When wurtzite Zn0.67Mg0.33O with gallium substituted on 8.33% of cation sites and a compensating cation-vacancy concentration of 4.17% of cation sites (cell and ions relaxed to zero stress, one Zn26Mg16Ga4O48 SQS cell, single ferroelectric domain) is calculated with DFT-LDA (remark: not checked against measurements), the stiffness coefficient C11 is 199 GPa, the stiffness coefficient C12 is 117 GPa, the stiffness coefficient C13 is 104 GPa, the stiffness coefficient C33 is 150 GPa and the stiffness coefficient C44 is 40 GPa.
We ran RPBE//rev-vdW-DF2 on SiH2I adsorbed on Co/Si-terminated CoSi(100) precovered with 0.6 iPr-dad per nm² (1.56 nm² cell, iPr-dad: 1,4-diisopropyl-1,4-diazabutadiene) (remark: the same calculation in rev-vdW-DF2 missed its lab check on clean surfaces; the clean surface's cell may differ in width) and found that its ΔE_ads relative to the clean surface (positive = weaker adsorption) is 0.08 eV.
When amorphous Rh65Ti35 (a-Rh65Ti35) (quenched from the melt) is calculated with LDA on PBEsol geometries (remark: one sample is partly crystalline; a learned potential made the glass), the D(EF) is 0.69 states/(eV atom).
We ran r2SCAN meta-GGA on vacancy-mediated migration of Mg in AlRh in Pm-3m (occupying the Al lattice site, associated with a missing Al atom) (remark: this method missed its lab check) and found that its diffusion activation energy at constant vacancy concentration is 2.29 eV.
We ran optB88-vdW//rev-vdW-DF2 on SiCl3 adsorbed on Si-terminated NiSi2(111) precovered with 15.6 Ni per nm² (supercell area of 1.15 nm²) (remark: the same calculation in rev-vdW-DF2 missed its lab check on clean surfaces) and found that its formation energy referenced to gas-phase HCl, SiH4 and H2 is -4.18 eV and its ΔE_ads relative to the clean surface (positive = weaker adsorption) is -0.70 eV.
When a complex of a substitutional Si impurity at the Hf site and an O vacancy defect in baddeleyite-type HfO2 (O site with 3 Hf ligands, mean bond length 2.08 Å, net spin moment 1 μB when the charge is +1 and 0 μB when it is 0, metastable geometry at charge 0) is calculated with r2SCAN + one-dimensional multiphonon theory with HSE06 coupling (remark: one charge is never the lowest (negative U); the host also self-traps holes; other routes probably dominate; such values missed their lab check badly, and real capture can be far faster), the hole-capture cross section of the 0 charge state at 300 K, direct multiphonon process is 2.3e-23 cm².
We ran HISS + transition-state theory with a kT/h prefactor on an O vacancy near the interface of amorphous Al2O3 on SnO(001) (6.0 Å into the amorphous Al2O3 from interface 1, total charge 0, reaction: the O vacancy + H2 → 2 H on its cations) (remark: one path at one site in one model; not checked against measurements) and found that its common logarithm of the forward rate coefficient in s⁻¹, with zero-point correction, at 125 °C is 6.8, its common logarithm of the forward rate coefficient in s⁻¹, with zero-point correction, at 400 °C is 9.5, its log10 k_−1 (k_−1 in s⁻¹, reverse step, ZPE-corrected) at 125 °C is -14.1 and its log10 k_−1 (k_−1 in s⁻¹, reverse step, ZPE-corrected) at 400 °C is -2.8.
We ran r2SCAN meta-GGA on a substitutional As impurity at the Zn site in S3SeZn4 in P-43m (atomically ordered alloy) and found that its unpaired-spin count for q = +2 is 1, its unpaired-spin count for q = +1 is 0.0, its unpaired-spin count for q = 0 is 1, its unpaired-spin count for q = -1 is 0.0, its m_loc(As), q = +2, PAW-sphere projection is 0.09 μ_B and its m_loc(As), q = 0, PAW-sphere projection is 0.32 μ_B.
When an O atom (bonded to 3 In and 1 Zn; 3.60 Å from the defect) at interstitial H (charge -1; as a hydroxyl; nearest metals Zn at 2.2 Å, In at 2.4 Å, In at 2.5 Å, In at 2.7 Å and In at 3.1 Å) in indium zinc oxide (amorphous, 5 In per 1 Zn) is calculated with r2SCAN meta-GGA (remark: not checked against measurements; a learned potential made the glass; the structure isn't a minimum in HSE06; it may ionize in a larger cell; metals trap two of the electrons, and in HSE06 such forms are almost never as stable as charge +1; includes a lasting rearrangement of the glass; without the cell's charged background, about 0.2 eV higher per unit of positive charge; with the core hole its sign may differ), the O 1s binding energy shift without final-state effects, relative to the O average in the defect-free film is 0.26 eV and the O 1s binding energy shift without final-state effects, relative to the same atom in the absence of the defect is -0.04 eV.
We ran r2SCAN meta-GGA on a substitutional Mn impurity at the B site in cubic AsB in F-43m (minimum-energy configuration at every charge state) (remark: not checked against measurements) and found that its triply degenerate eigenvalue of the elastic dipole tensor (q = -1, EF = Ev, > 0 for dilatation of the crystal) is 15.1 eV.
We ran B2GP-PLYP-D3(BJ)//ωB97X-D3(BJ) on the gas-phase dissociative ionization e⁻ + MoCl2(NCMe)2 → MoCl(NCMe)2⁺ (rearranged) + Cl + 2 e⁻ (NCMe: acetonitrile) (remark: not checked against measurements) and found that its thermodynamic threshold (T = 0 K) is 9.66 eV.
When H-containing P_Si complex near the SiO2/Si(001) interface (model no. 3) (0.3 Å deep in Si, measured from interface 1) is calculated with HSE06 hybrid DFT (remark: one site in one model; shallow levels aren't counted; the passivant doesn't stay bonded at the defect), the q for all EF within the Si band gap is 0.00 e.
We ran r2SCAN+rVV10 on octafluorocyclobutane adsorbed on Si(100)-(2×1), with one NH2 and one H on each dimer, and every NH2 on the same side of the row (0.85 intact molecules per nm²) and found that its adsorption-induced deformation energy of the surface is 0.01 eV, its ΔE_def of the adsorbate is 0.00 eV, its interaction energy of the deformed adsorbate and surface is -0.36 eV and its E_ads,nl (nonlocal dispersion part of the adsorption energy) is -0.28 eV.
When the cleavage of the Y-O bond in Y(OH)2(H2O)-OSi(OH)3 (a model cluster for Y silicate) by aqueous HF (3 extra explicit H2O, [etchant] = 1 M, incoming ligand coordinates to the metal first) is calculated with PBE0-D3(BJ)/SMD//B3LYP-D4 (remark: this method missed its lab check; the metal has fewer neighbors than in many solids, so may react far more easily than its film; the metal may hold too few waters; ωB97M-V's barriers on metals are below measured ones; forms with a further bridge, which can be much lower, were left out), the Gibbs energy of activation at 25 °C taken as the largest increase from the reactants or any preceding minimum is 33.0 kJ/mol and the base-10 logarithm of the per-bond Eyring rate in s⁻¹ at 25 °C and an etchant concentration of 1 mol L⁻¹ is 7.0.
We ran PW6B95-D3(BJ)//ωB97X-D3(BJ) on the homogeneous gas-phase step Ir(Me-amd)(CO)2 + CH3 ⟶ Ir(CH3NC(CH2)NCH3)(CO)2 + CH4, with Me-amd = N,N'-dimethylacetamidinate (Me-amd: N,N'-dimethylacetamidinate) (remark: the same calculation in ωB97M-V missed its lab check on transition metals' reaction enthalpies) and found that its enthalpy of reaction at 298 K is -45.4 kJ/mol.
We ran RPBE on ordered Si-for-Ga substitution (1 per 8 Ga sites) in GaN in P6_3mc (wurtzite phase, neutral Ga7SiN8 cell with P3m1 symmetry, under uniaxial tensile stress in the [0001] direction) and found that its σ_true (tension, ε = 1%) is 2.52 GPa, its σ_true (tension, ε = 2.5%) is 6.29 GPa, its σ_true (tension, ε = 5%) is 12.0 GPa, its σ_true (tension, ε = 7.5%) is 16.3 GPa, its σ_true (tension, ε = 8.8%) is 17.7 GPa and its σ_true (tension, ε = 10%) is 18.5 GPa.
When a single H adatom on 1L-MoTe2 is calculated with r2SCAN+rVV10 (remark: not checked against measurements; the program warned about an electronic state; may depend on the cell and k-mesh), the E_ads (vs. isolated atom, negative = bound) is -1.489 eV.
We ran HSE06 on r2SCAN+rVV10 geometries on a parallel bilayer of WSi2N4 in AbBcBbA BcCaCcB stacking (at -2% biaxial strain, sites lettered from the bottom, anions in capitals) (remark: not checked against measurements) and found that its calculated E_gap is 3.3 eV.
When the reaction OH* + N2H4 → NHNH2* + H2O (surface group's replacement) on hydroxylated bixbyite Y2O3 (111) bearing 3.1 bridging OH/nm² (cell area 1.94 nm²) is calculated with r2SCAN+rVV10 (remark: not checked against measurements; a higher saddle may lie on the way; the saddle covers only part of the step; the saddle may be that of another motion), the ΔE‡ relative to the adsorbed reactants is 0.88 eV, the E(TS) − E(separated reactants) is -0.41 eV, the activation energy of the back reaction from an intermediate is 0.37 eV and the overall energy barrier including desorption (largest rise from any state to a subsequent one) is 1.64 eV.
When antipolar orthorhombic (Pbca) Hf0.75Zr0.25O2 doped with 6.25 cat.% Sr, charge-compensated by oxygen vacancies on 3.12% of the O sites (0 GPa, Hf23Zr7Sr2O62 quasirandom supercell, single configuration) is calculated with DFT (PBEsol) (remark: not checked against measurements), the relative energy with respect to the ferroelectric Pca2_1 phase is -23.0 meV per formula unit.
We ran DD-PBE0 on HSE06 geometries on a complex of a substitutional Sc impurity at the Al site and an Al vacancy defect in wurtzite AlN in P6_3mc (charge 0, spin 3/2, about Cs symmetry, nucleus: N with 2 Al at 1.83 Å and 1 Sc at 2.00 Å, 3.23 Å from the atom with the most spin) and found that its ¹⁴N isotropic hyperfine coupling constant is 10.1 MHz, its ¹⁴N dipolar HFCC A_dip (A∥ = A_iso + 2A_dip) is 6.50 MHz, its ¹⁴N NQCC is 3.41 MHz and its local spin population from Voronoi analysis is 0.431 electrons.
When a Zn atom (bonded to 4 O; 2.66 Å from the defect) at an O vacancy holding two H (charge 0; as two H on metals; the missing O was bonded to 4 In; nearest metals In at 2.2 Å, In at 2.3 Å, In at 2.4 Å, In at 2.8 Å and Zn at 3.0 Å) in amorphous indium gallium zinc oxide with an atomic ratio of In:Ga:Zn = 2:1:3 is calculated with HSE06 on r2SCAN geometries (remark: such values missed their lab check; a learned potential made the glass; the sign means little, as η is near 1), the ⁶⁷Zn quadrupolar coupling constant C_Q is -25.4 MHz.
We ran RPBE on rescaled rev-vdW-DF2 geometries on outward migration of nitrogen at Nb(110) (from the preferred subsurface site in the top 2.15 Å to the preferred adsorption site, at 1.6 N atoms per nm²) (remark: the same calculation in rev-vdW-DF2 missed its lab check) and found that its overall activation barrier Ea (not ZPE-corrected) is 0.73 eV.
We ran DD-PBE0 on HSE06 geometries on a complex of a substitutional N impurity at the O site and a substitutional N impurity at the O site in rutile GeO2 in P4_2/mnm (charge +1, spin 1/2, about C1 symmetry, nucleus: Ge with 4 O at 1.78 to 1.91 Å and 2 N at 1.92 Å, 1.92 Å from the atom with the most spin) (remark: this charge is never the stable one; the isotropic part lacks core polarization) and found that its isotropic hyperfine coupling A_iso of the ⁷³Ge nucleus is 15.6 MHz and its ⁷³Ge anisotropic hf coupling A_aniso (A∥ = A_iso + 2A_aniso) is -0.68 MHz.